Calculated properties

C2N2Te2 (P2_12_12_1, #19) (P = 1 GPa) was studied in rev-vdW-DF2, where its computed minimum vertical band gap equals 1.833 eV.